Simulation summary

wurtzite Al$_{0.67}$Sc$_{0.33}$N(0001) film sandwiched between two Mo(110) electrodes under short-circuit boundary conditions, 8 cation planes thick, ordered alloy with zigzag chains of the rarer cation, bcc Mo strained to fit the film, abrupt single-domain model, with 1/3 N removed for each outermost cation at its top interface, polarized toward the top interface by TASK on r²SCAN+rVV10 geometries (remark: the same calculation in HSE06 missed its lab check) => electron injection barrier at the electrode from which the polarization points away 1.41 eV, electron barrier Φ$_{e}$ at the interface with positive bound polarization charge 1.33 eV, Schottky barrier for holes Φ$_{Bp}$ (P away from the contact) 2.54 eV, p-type Schottky barrier with polarisation pointing towards the interface 2.62 eV
Pt(CH$_{2}$CHCH$_{2}$)$_{2}$/Pt(111) by rev-vdW-DF2 (remark: this method missed its lab check) => chemisorption or physisorption energy (negative if bound) -3.27 eV, energy of formation from Pt(s), CH$_{4}$(g) and H$_{2}$(g) 4.33 eV
gas-phase reaction Ru(cymene) + C6H5OH → RuH(OC6H5)(cymene), second reactant: a molecular model of a phenolic hydroxyl; surface modeled: an oxidised carbon mask, or a resist; cymene: p-cymene by PBE0-D3(BJ)//ωB97X-D3(BJ) (ωB97X-V for some structures) (remark: not checked against measurements; the new group bends back onto the metal, which a surface may not allow) => enthalpy of reaction at 298 K -200.0 kJ mol⁻¹
monoclinic zirconium(IV) oxide (P2$_{1}$/c), Pt$_{\mathrm{Zr}}$, charge +1, spin 1/2, about C1 symmetry, nucleus: Zr with 7 O at 2.04 to 2.34 Å, 2.34 Å from the atom with the most spin by DD-PBE0 on HSE06 geometries (remark: not checked against measurements) => quadrupole interaction constant eQV_zz/h for zirconium-91 -41.1 MHz
dissociation of [Pt(C$_{2}$H$_{4}$NO$_{2}$)(H$_{2}$O)$_{2}$]⁺ into [Pt(C$_{2}$H$_{4}$NO$_{2}$)(OH)(H$_{2}$O)] and H⁺ in aqueous solution, ligand, in any protonation state: glycinate by r²SCAN-D4/SMD//B3LYP-D4 with 12 explicit outer waters (remark: the same calculation in ωB97M-V/SMD missed its lab check; the method's mean absolute error on like measurements is 2.6 log units) => acid dissociation exponent at 25 °C 3.4
wurtzite gallium mononitride (P6$_{3}$mc), Fe$_{\mathrm{Ga}}$-V$_{\mathrm{Ga}}$, total magnetic moment 6 μB for q = -2 and 5 μB for q = -3, metastable configuration at q = -3 by HISS (remark: the spin is unsure; such barriers missed their lab check, and real ones can be far lower) => height of the crossing point above the initial-state minimum in the configuration coordinate diagram, electron capture at q = -2 0.15 eV, Marcus-theory energy barrier to electron capture, initial charge -2 0.17 eV, Marcus barrier for valence-band hole capture by the -3 charge state 1.28 eV
gas-phase dissociation SiF2(NHtBu) → SiF2 + NHtBu by CCSD(T)//ωB97X-D3(BJ) (remark: not checked against measurements) => bond strength (BDE, 0 K) 2.33 eV
amorphous indium gallium zinc oxide with an atomic ratio of In:Ga:Zn = 2:1:2, Ga atom (bonded to 4 O; to 5 O without the defect; 2.32 Å from the defect) at an O vacancy holding one H (charge +1; as H on metal; the missing O was bonded to 1 Ga and 3 Zn; nearest metals Zn at 2.0 Å, Zn at 2.2 Å, Ga at 2.3 Å, Zn at 2.7 Å and Zn at 3.3 Å) by DFT-r2SCAN (remark: such values missed their lab check; a learned potential made the glass) => quadrupole interaction constant C_Q of the ⁷¹Ga nucleus 35.1 MHz, quadrupolar asymmetry 0.56
Cu(100) surface carrying 7.9 adsorbed fluorine atoms per nm², with no termination before adsorption, periodic surface cell, 1.01 nm² in area by r²SCAN+rVV10 => ⟨q$_{Bader}$⟩ before modification, surface Cu sites taking up 1 added F -0.02 e, q_Cu from Bader analysis, averaged over surface Cu with 1 bonded added F, after modification 0.32 e, mean interatomic distance, prior to modification, along the Cu–Cu back bonds that stay intact, for surface Cu binding 1 added F 2.499 angstrom, mean bond distance from surface Cu carrying 1 added F to its back-bonded Cu neighbours, intact bonds, after modification 2.513 angstrom
a-HfO$_{2}$ on a-In$_{3}$GaZn$_{2}$O$_{8}$, O atom (bonded to 4 Hf at 2.03 to 2.42 Å; 4.8 Å into the amorphous HfO2 from the interface) in a stack by PBEsol ΔSCF on HSE06 geometries (remark: atoms' shifts narrowly missed their lab check; one small model of the interface) => O 1s core-level shift with respect to the mean binding energy in the a-HfO$_{2}$ interior 0.23 eV, initial-state (IS) term of the O 1s core-level shift (CLS) with the mean line inside the amorphous HfO$_{2}$ taken as zero 0.28 eV, O 1s final-state shift vs. the mean BE inside the a-HfO$_{2}$ layer -0.05 eV
gaseous Me2SO, name: dimethyl sulfoxide by binary-encounter-Bethe (BEB) theory on G0W0 levels//ωB97X-D3(BJ) (remark: not checked against measurements) => electron-impact TICS at 10 eV 0.101 Å², electron-impact TICS at 12 eV 0.494 Å², electron-impact TICS at 15 eV 1.32 Å², electron-impact TICS at 20 eV 3.68 Å², electron-impact TICS at 30 eV 7.35 Å², electron-impact TICS at 50 eV 10.5 Å²
Mg substituting for one Si atom at a depth of 5.0 Å in Ni/Si-terminated NiSi(010), c > a > b cell setting by BEEF-vdW on rescaled rev-vdW-DF2 geometries (remark: the same calculation in rev-vdW-DF2 missed its lab check on pure metals) => substitution energy E$_{sub}$ (Mg on the Si site, elemental solid reference states) 0.73 eV
gaseous Ru(allyl)2(CO)2, name: bis(allyl)dicarbonylruthenium by G0W0@ωB97X-D3(BJ)//ωB97X-D3(BJ) (remark: not checked against measurements) => binding energy of occupied level 7, counted from the highest, with levels of like energy grouped 11.5 eV, binding energy of occupied level 8, counted from the highest, with levels of like energy grouped 13.4 eV, binding energy of occupied level 9, counted from the highest, with levels of like energy grouped 14.7 eV, binding energy of occupied level 10, counted from the highest, with levels of like energy grouped 15.3 eV, binding energy of occupied level 11, counted from the highest, with levels of like energy grouped 15.7 eV, binding energy of occupied level 12, counted from the highest, with levels of like energy grouped 16.1 eV
HfZrO4 (Pc), Sc on Hf's site next to W on Hf's site, polar orthorhombic phase, Hf and Zr in alternate (001) planes, charge 0, spin 1/2, about C1 symmetry, nucleus: O with 1 W at 2.06 Å, 2 Zr at 2.17 to 2.30 Å and 1 Hf at 2.28 Å, 2.06 Å from the atom with the most spin by r²SCAN on HSE06 geometries => ¹⁷O quadrupole coupling constant -1.99 MHz, net unpaired spin inside the atomic Voronoi polyhedron 0.039 electrons
reaction AlH2(dmap)* → AlH(dmap)* + H* on Al-terminated Ni2Al3(10-11), dmap: 1-dimethylamino-2-propoxide by optB88-vdW//rev-vdW-DF2 (remark: the same calculation in rev-vdW-DF2 missed its lab check) => forward activation barrier from the adsorbed reactant 0.54 eV, transition-state energy relative to the gas-phase reactant -2.00 eV
diamond-cubic Ge (Fd-3m), Au on Ge's site, in its lowest form at each charge by DFT-r2SCAN (remark: the spin is unsure) => lowest principal elastic dipole moment at charge -1 and E$_{F}$ = E$_{v}$ (positive sign: defect expands the lattice) -5.9 eV, intermediate principal component of the defect elastic dipole in charge state -1, Fermi energy at the valence-band maximum, positive for a defect that expands the host 5.8 eV, highest principal component of the elastic dipole tensor, P$_{max}$ (charge state -1, Fermi level at the valence band maximum, positive for expansion of the host) 5.8 eV